DFT results

Task: estimate the GGA-PBEsol result for a neutral lanthanum monovacancy (V_La) in CLaLuO (R3m, no. 160) (28 atoms per supercell) (remark: doubtful: the moment doesn't fit the electron count, so bands are partly filled on this k-mesh).
Answer: total magnetization of the cell 2.856 μ_B and largest atomic spin magnetic moment 0.239 μ_B

Q: What does GLLB-SC give for a two-dimensional (2D) nanosheet of SeTeW (Pnnm, no. 58) (1 layer thick)?
A: The effective mass of electrons is 0.34 mₑ.